First-principles data

Crystal; System; Theory; Remark; Result
aqueous oxidation of the Si-Si bond of Si(OH)3-Si(OH)3 (a cluster model of silicon) by peracetic acid; 3 additional explicit water molecules, 1 M etchant, stepwise oxidation; r2SCAN-D4/SMD//B3LYP-D4; this method missed its lab check; "complexation free energy at 25 °C (reactant complex minus separated reactants) 3.0 kJ/mol; Gibbs free energy of the first transition state (Si-O bond formation) relative to the separated reactants at 25 °C 72.1 kJ/mol; G_rel of the intermediate (adduct, 25 °C, separated reactants as reference) 46.7 kJ/mol; relative Gibbs energy of TS2 at 25 °C (forming Si-O, breaking Si-Si and O-O, transferring H, separated reactants = 0) 38.3 kJ/mol; Gibbs energy ΔG of the post-reactive complex relative to the reactants at infinite separation (25 °C) -585.4 kJ/mol"
reaction Si(SiH3)3-SiH3 + NH2O⁻ (Si-Si cleavage, aqueous, Si cluster model); 3 additional explicit water molecules, 1 M etchant, associative mechanism; ωB97M-V/C-PCM//B3LYP-D4; this method missed its lab check; "complexation free energy at 25 °C (reactant complex minus separated reactants) 29.4 kJ/mol; Gibbs free energy of the first transition state (Si-O bond formation) relative to the separated reactants at 25 °C 33.9 kJ/mol; G_rel of the 1st intermediate (adduct, T = 25 °C, referenced to separated reactants) 15.7 kJ/mol; G_rel of the second TS (Si–Si bond rupture, 25 °C, zero at the isolated reactants) 70.4 kJ/mol; Gibbs free energy change at 25 °C from the separated reactants to the second intermediate, with the bond broken and a new group bonded to the central atom 52.3 kJ/mol; ΔG‡ for H transfer via TS3 measured from the separated reactants at 25 °C 81.9 kJ/mol"
the aqueous cleavage of the Si-N bond of SiF3-N(SiH3)2 (a cluster model of silicon nitride) by H2O2 (keeping its O-O bond); 3 further explicit waters, etchant at 1 mol/L, associative path; r2SCAN-D4/SMD//B3LYP-D4; this method missed its lab check; "complexation free energy at 25 °C (reactant complex minus separated reactants) 27.4 kJ/mol; Gibbs free energy of the first transition state (Si-O bond formation) relative to the separated reactants at 25 °C 40.7 kJ/mol; G_rel of the 1st intermediate (adduct, T = 25 °C, referenced to separated reactants) 12.9 kJ/mol; relative free energy of the second transition structure (H transfer) at 25 °C, with the sum of the isolated reactants set to zero 50.9 kJ/mol; second-intermediate free energy referenced to the free reactants (adduct, 25 °C) 11.0 kJ/mol; ΔG‡ for H transfer via TS3 measured from the separated reactants at 25 °C 28.9 kJ/mol"
aqueous cleavage of the Si-H bond of Si-H at a corner of a ten-atom cage cut from silicon and capped with H, as on a (111) face (a cluster model of silicon) by F⁻ with NH4⁺; associative reaction path, 1 M etchant as a preformed complex, 3 added explicit waters; LC-ωPBE-D3(BJ)/SMD//B3LYP-D4; this method missed its lab check; "complexation free energy at 25 °C (reactant complex minus separated reactants) 26.0 kJ/mol; G_rel of the intermediate (adduct, 25 °C, separated reactants as reference) 69.6 kJ/mol; free energy of the second transition state (Si–H bond breaking and hydrogen transfer) with respect to the isolated reactants at 25 °C 140.6 kJ/mol; Gibbs energy ΔG of the post-reactive complex relative to the reactants at infinite separation (25 °C) 9.9 kJ/mol"
the aqueous cleavage of the Ge-O bond of Ge(GeH3)(OH)2-OGeH3 (a cluster model of germanium's native oxide) by F⁻; 3 further explicit waters, etchant at 1 mol/L, associative path; PBE0-D3(BJ)/SMD//B3LYP-D4; this method missed its lab check; "complexation free energy at 25 °C (reactant complex minus separated reactants) 24.6 kJ/mol; Gibbs free energy of the first transition state (Ge-F bond formation) relative to the separated reactants at 25 °C 48.1 kJ/mol; G_rel of the intermediate (adduct, 25 °C, separated reactants as reference) 37.9 kJ/mol; ΔG of TS2 vs. separated reactants (Ge–O cleavage, 25 °C) 73.8 kJ/mol; Gibbs energy ΔG of the post-reactive complex relative to the reactants at infinite separation (25 °C) 41.0 kJ/mol"
oxidation of the Si-Si bond in the SiGe cluster model Si(OH)3-Si(GeH3)3 by aqueous H2O2; 3 additional explicit water molecules, 1 M etchant, stepwise oxidation; PBE0-D3(BJ)/SMD//B3LYP-D4; this method missed its lab check; "complexation free energy at 25 °C (reactant complex minus separated reactants) 14.7 kJ/mol; G_rel of the intermediate (adduct, 25 °C, separated reactants as reference) 69.2 kJ/mol; G_rel of TS2 (Si–O formation, Si–Si and O–O scission, 2 × H transfer, 25 °C, zero at isolated reactants) 83.0 kJ/mol; Gibbs energy ΔG of the post-reactive complex relative to the reactants at infinite separation (25 °C) -488.1 kJ/mol"
reaction Ge(OH)3-OH + HF + H3O⁺ (Ge–O cleavage, aq); associative reaction path, 1 M etchant as a preformed complex, 3 added explicit waters; r2SCAN-D4/SMD//B3LYP-D4; this method missed its lab check; "complexation free energy at 25 °C (reactant complex minus separated reactants) 16.8 kJ/mol; ΔG_TS1 vs. isolated reactants (Ge–F bond making plus 2 H transfers, T = 25 °C) 26.5 kJ/mol; G_rel of the intermediate (adduct, 25 °C, separated reactants as reference) -2.4 kJ/mol; ΔG of TS2 vs. separated reactants (Ge–O cleavage, 25 °C) 19.9 kJ/mol; Gibbs energy ΔG of the post-reactive complex relative to the reactants at infinite separation (25 °C) 5.8 kJ/mol"
cleavage of the Ge–Ge bond in the Ge cluster model GeH2(GeH3)-GeH3 by aqueous OH⁻; 1 M etchant, +4 explicit H2O, direct reaction, no adduct formed; PBE0-D3(BJ)/SMD//B3LYP-D4; this method missed its lab check; "complexation free energy at 25 °C (reactant complex minus separated reactants) 27.8 kJ/mol; relative Gibbs free energy of TS1 (Ge-O bond making, Ge-Ge bond breaking, 25 °C, separated reactants = 0) 99.9 kJ/mol; ΔG(INT) relative to isolated reactants (bond cleaved, new group on central atom, T = 25 °C) 88.9 kJ/mol; relative free energy of the second transition structure (H transfer) at 25 °C, with the sum of the isolated reactants set to zero 105.9 kJ/mol; Gibbs energy ΔG of the post-reactive complex relative to the reactants at infinite separation (25 °C) 44.2 kJ/mol"
the aqueous cleavage of the Ge-Si bond of Ge(OH)-Si at a corner of a ten-atom cage cut from silicon and capped with H, as on a (111) face, with Si elsewhere (a cluster model of SiGe) by F⁻; 3 further explicit waters, etchant at 1 mol/L, direct path with no adduct; PBE0-D3(BJ)/SMD//B3LYP-D4; this method missed its lab check; "complexation free energy at 25 °C (reactant complex minus separated reactants) 23.4 kJ/mol; free energy of activation (ΔG‡) measured from the separate reactants for Ge-Si bond rupture accompanied by Ge-F bond formation and hydrogen transfer at 25 °C 146.6 kJ/mol; Gibbs energy ΔG of the post-reactive complex relative to the reactants at infinite separation (25 °C) 60.8 kJ/mol"
the aqueous cleavage of the Si-O bond of SiF3-OAl(OH)2(H2O) (a cluster model of a silicate of Al) by acid hydrolysis with H3O⁺; 3 further explicit waters, etchant at 1 mol/L, associative path; ωB97M-V/C-PCM//B3LYP-D4; "this method missed its lab check; includes the metal's uptake of water; the metal may hold too few waters; forms with a further bridge, which can be much lower, were left out"; "complexation free energy at 25 °C (reactant complex minus separated reactants) -35.7 kJ/mol; G_rel of the Si–O bond-forming, H-transfer transition state TS1 (25 °C, zero at separated reactants) -12.3 kJ/mol; G_rel of the 1st intermediate (adduct, T = 25 °C, referenced to separated reactants) -21.0 kJ/mol; ΔG(separated reactants → TS2) at 25 °C with 2 H transfers in TS2 7.2 kJ/mol; second-intermediate free energy referenced to the free reactants (adduct, 25 °C) -16.2 kJ/mol; Gibbs free energy of TS3 (Si-O bond cleavage and H transfer) relative to the separated reactants at 25 °C 10.7 kJ/mol"
Si–H bond of SiH(GeH3)2–H, a SiGe cluster model, cleaved by HF with H3O⁺ in water; with 3 extra waters treated explicitly, 1 mol L⁻¹ preassembled etchant, direct pathway involving no adduct; ωB97M-V/SMD//B3LYP-D4; this method missed its lab check; "complexation free energy at 25 °C (reactant complex minus separated reactants) 30.1 kJ/mol; G(TS) − ΣG(isolated reactants) at 25 °C for Si–F formation and Si–H scission with transfer of 3 H 100.6 kJ/mol; Gibbs energy ΔG of the post-reactive complex relative to the reactants at infinite separation (25 °C) -35.2 kJ/mol"
Zr-O cleavage reaction in the wet etch of Zr silicate by aqueous OH⁻ (model cluster Zr(OSiH3)2(OH)-OSiH3); reactants plus 3 explicit H2O, etchant conc. 1 M, hydrolysis route; LC-ωPBE-D3(BJ)/SMD//B3LYP-D4; "this method missed its lab check; includes the metal's uptake of water; the metal may hold too few waters; forms with a further bridge, which can be much lower, were left out"; "complexation free energy at 25 °C (reactant complex minus separated reactants) -60.9 kJ/mol; Gibbs energy ΔG of the post-reactive complex relative to the reactants at infinite separation (25 °C) -33.7 kJ/mol"
Si–N bond cleavage in SiF3-NHBH2 (a cluster model of SiBN) by HF in aqueous solution; 3 additional explicit water molecules, 1 M etchant, associative mechanism; r2SCAN-D4/SMD//B3LYP-D4; this method missed its lab check; "complexation free energy at 25 °C (reactant complex minus separated reactants) 23.6 kJ/mol; ΔG_TS1 vs. isolated reactants (Si–F bond making plus 2 H transfers, T = 25 °C) 24.0 kJ/mol; G_rel of the 1st intermediate (adduct, T = 25 °C, referenced to separated reactants) -1.4 kJ/mol; ΔG(separated reactants → TS2) at 25 °C with 2 H transfers in TS2 35.3 kJ/mol; second-intermediate free energy referenced to the free reactants (adduct, 25 °C) 18.7 kJ/mol; Gibbs energy ΔG of the post-reactive complex relative to the reactants at infinite separation (25 °C) -43.6 kJ/mol"
Al–As bond cleavage in AlCl2(H2O)-AsH2 (a cluster model of AlAs) by HCl in aqueous solution; extra explicit H2O: 3, etchant: 1 mol/L, preassociated, pathway: metal binds incoming ligand first; LC-ωPBE-D3(BJ)/SMD//B3LYP-D4; "this method missed its lab check; includes the metal's uptake of water; the metal may hold too few waters"; "complexation free energy at 25 °C (reactant complex minus separated reactants) 0.2 kJ/mol; free energy of TS1 (H transfer) relative to isolated reactants at 25 °C 12.7 kJ/mol; ΔG_rel of the first intermediate vs. separated reactants, bond still intact, metal without any new group except water, 25 °C -87.8 kJ/mol; ΔG‡(TS2) with respect to the separated reactants for Al–Cl bond formation at 25 °C -40.4 kJ/mol; G(INT2) − G(separated reactants) at 25 °C (bond intact, new non-aqua ligand on the metal) -71.9 kJ/mol; Gibbs energy ΔG of the post-reactive complex relative to the reactants at infinite separation (25 °C) -87.9 kJ/mol"
aqueous reaction in which H2O2 combined with HF oxidizes the silicon–silicon bond of SiH(OH)2-SiH3 (a molecular model of silicon); stepwise oxidation mechanism, with 3 additional explicit waters, etchant as a preformed complex at 1 M; LC-ωPBE-D3(BJ)/SMD//B3LYP-D4; this method missed its lab check; "complexation free energy at 25 °C (reactant complex minus separated reactants) 16.3 kJ/mol; G_rel of the intermediate (adduct, 25 °C, separated reactants as reference) 65.3 kJ/mol; G_rel of TS2 (Si–O formation, Si–Si and O–O scission, 2 × H transfer, 25 °C, zero at isolated reactants) 107.9 kJ/mol; Gibbs energy ΔG of the post-reactive complex relative to the reactants at infinite separation (25 °C) -529.7 kJ/mol"
aqueous reaction between the F⁻ anion and SiF3-C(SiH3)3 (a cluster analogue of SiC or SiCO) that breaks the Si–C linkage; 3 additional explicit water molecules, 1 M etchant, associative mechanism; ωB97M-V/SMD//B3LYP-D4; this method missed its lab check; "complexation free energy at 25 °C (reactant complex minus separated reactants) 37.6 kJ/mol; G_rel of the 1st intermediate (adduct, T = 25 °C, referenced to separated reactants) -19.3 kJ/mol; ΔG‡(TS2) with respect to the separated reactants for Si–O bond formation at 25 °C -4.9 kJ/mol; second-intermediate free energy referenced to the free reactants (adduct, 25 °C) -11.5 kJ/mol; free-energy change for forming the third intermediate (cleaved bond, new group at the reaction centre) from the separated reactants at 25 °C 62.6 kJ/mol; G(TS4) − G(separated reactants) at 25 °C (TS4 involving 3 H transfers) 66.7 kJ/mol"